DFT results

HMnOCl (Cmc21), Fe_Mn defect, 1/8 substitution
functional: r²SCAN+rVV10
net spin magnetic moment per cell: 1 μB
maximum site-projected spin moment: 4.378 μB